Computed values

formula  functional  remark  result
RbMnF3(110) (Pm-3m) on ZrO2(110) (Fm-3m)  r2SCAN+rVV10  -  work of separation 1.46 J m-2; closest atomic contact across the interface 1.97 Å; interface dipole barrier 1.18 eV
Al(100) (Fm-3m) on Gd2BiO2(001) (I4/mmm), fit 4  r2SCAN+rVV10  -  work of separation 2.39 J m-2; closest atomic contact across the interface 3.36 Å; work function of Al minus that of Gd2BiO2 0.250 eV
P-4m2 InGaP2(112) [zincblende (110)] on Pnma LaFeO3(100)  r2SCAN+rVV10  -  work of separation 1.38 J m-2; closest atomic contact across the interface 1.95 Å; interface dipole barrier 1.32 eV
LaCuOS(001) (P4/nmm) on Mg2Sn(110) (Fm-3m), fit 4  r2SCAN+rVV10  -  work of separation 1.19 J m-2; closest atomic contact across the interface 2.50 Å; interface dipole barrier -0.350 eV
WC(10-10) (P-6m2) on CoAl(100) (Pm-3m), fit 2  r2SCAN+rVV10  -  work of separation 6.89 J m-2; closest atomic contact across the interface 2.01 Å; work function of WC minus that of CoAl 1.29 eV
TiO2(100) (P42/mnm) covered by TlBr(100) (Pm-3m)  r2SCAN+rVV10 with HSE06 band edges  -  valence band offset Ev(TlBr) − Ev(TiO2) 2.96 eV; conduction band offset Ec(TlBr) − Ec(TiO2) 1.43 eV
P-6m2 InSe(0001) on P-3m1 CaZn2P2(0001)  r2SCAN+rVV10  -  work of separation 0.450 J m-2; closest atomic contact across the interface 2.77 Å; interface dipole barrier -0.503 eV
amorphous Si0.7Y0.3O1.85 on GaN  r2SCAN with hybrid band edges  a learned potential made the glass  valence band offset Ev(GaN) − Ev(Si0.7Y0.3O1.85) 1.41 eV
P4/mmm FePt(001) on Pnma Ba3GeO(010)  r2SCAN+rVV10 with HSE06 band edges  this method failed a lab check: a barrier's change between two metals on one substrate  ΦBn 0.703 eV; ΦBp -0.122 eV
As2Te3(001) (C2/m) covered by MoO3(100) (Pnma)  r2SCAN+rVV10 with HSE06 band edges  -  valence band offset Ev(MoO3) − Ev(As2Te3) -3.27 eV; conduction band offset Ec(MoO3) − Ec(As2Te3) -0.733 eV
pyroxene-type GaBiO3  HSE06  -  calculated min. direct gap 3.17 eV; calculated band gap with SOC 2.91 eV
SrNb4O6(001) (P4/mmm) on Nd2O2S(0001) (P-3m1)  r2SCAN+rVV10  this method failed a lab check: work of separation  work of separation 0.999 J m-2
Si(100) (Fd-3m) covered by MgS(100) (Fm-3m), fit 3  r2SCAN+rVV10 with HSE06 band edges  -  valence band offset Ev(MgS) − Ev(Si) -2.39 eV; conduction band offset Ec(MgS) − Ec(Si) 0.325 eV
Mg3P2O8(011) (P21/c) on BN(110) (F-43m)  r2SCAN+rVV10  -  work of separation 0.694 J m-2; closest atomic contact across the interface 1.51 Å; interface dipole barrier -0.398 eV
TiN(100) (Fm-3m) on Sr3As4(010) (Fdd2)  r2SCAN+rVV10  this method failed a lab check: work of separation  work of separation 0.653 J m-2
Al3Os on amorphous HfO2  r²SCAN  a learned potential made the glass; this method failed a lab check: effective work function on HfO₂  effective work function of the metal on the dielectric 3.54 eV